Simulation summary

r²SCAN with HSE06 band edges predicts that Lu deposited on InP(001) (remark: this method failed a lab check: a barrier's change between two contacts on one III–V crystal; this method failed a lab check: a barrier's change between two nitrides or other such compounds on Si or Ge) has a barrier height ΦBn of 0.186 eV and a barrier height ΦBp of 1.15 eV. r²SCAN+rVV10 with HSE06 band edges gives P63/mmc Ru(0001)/C2/c CaGa4O7(100) (remark: this method failed a lab check: a barrier's change between two metals on one substrate) a barrier height ΦBn of 1.70 eV and a barrier height ΦBp of 2.78 eV. r²SCAN+rVV10 predicts that Pm-3m FeNi3(110)/Fm-3m Cu(110), lattice match 3 has a work of separation of 4.80 J m-2, a shortest film–substrate distance of 2.46 angstrom and a V_CPD of -0.219 eV. DFT (r2SCAN) gives TiZr on amorphous Al2O3 (remark: a learned potential made the glass) a workfunction of the detached gate metal of 3.45 eV and an unrelaxed interfacial separation energy per unit area of 3.82 J m-2. r²SCAN+rVV10 predicts that Fm-3m LiF(100)/Pnma MgB4(001) has a work of separation of 0.593 J m-2, a shortest film–substrate distance of 2.02 angstrom and an interface dipole Δ of -1.70 eV. r²SCAN+rVV10 with HSE06 band edges predicts that the Fm-3m ScN(100)/Fm-3m LaP(100) interface has a valence band offset of ScN with respect to LaP of -0.487 eV and a conduction band offset of ScN with respect to LaP of 0.362 eV. r²SCAN+rVV10 gives Fd-3m PrPt2(110) on Fd-3m Si(110) a shortest film–substrate distance of 2.32 angstrom and an interface dipole Δ of -1.55 eV. r²SCAN+rVV10 gives P-3m1 HfSe2(0001)/Pbca ZnSb(001) a work of separation of 0.274 J m-2, a shortest film–substrate distance of 3.59 angstrom and an interface dipole Δ of 0.573 eV. r²SCAN+rVV10 with HSE06 band edges gives F-43m CdSe(110) on I4/mmm Bi2O2Te(103) a valence band offset of CdSe with respect to Bi2O2Te of -0.749 eV and a conduction band offset of CdSe with respect to Bi2O2Te of 0.440 eV. r²SCAN+rVV10 gives P-4m2 InGaSb2(100) [zincblende (110)]/Pn-3m SiC2N4(100) a shortest film–substrate distance of 1.88 angstrom. r²SCAN+rVV10 predicts that R-3m KLaO2(0001)/I4/mmm Ca4P2O(110) has a work of separation of 0.947 J m-2, a shortest film–substrate distance of 2.34 angstrom and an interface dipole Δ of -2.72 eV. r²SCAN+rVV10 gives P4/nmm TmOI(001)/P63/mmc WSe2(0001) a work of separation of 0.255 J m-2, a shortest film–substrate distance of 3.90 angstrom and an interface dipole Δ of -0.0908 eV.